InAl3As4 (space group P-43m), Rh incorporated on the Al sublattice (Rh(Al)), an ordered alloy
functional: HSE06
zero-phonon line for electron capture in charge state +1: 1.66 eV
structural relaxation energy after a defect of charge +1 captures an electron: 0.14 eV
mean phonon energy ħω for electron capture at q = +1: 28 meV
lower bound on the electron–phonon coupling strength (Huang–Rhys S) for electron capture at defect charge +1: 4.9
classical activation energy for non-radiative electron capture by a centre of charge +1: 4.25 eV
PL peak position for radiative electron capture by the +1 charge state: 1.53 eV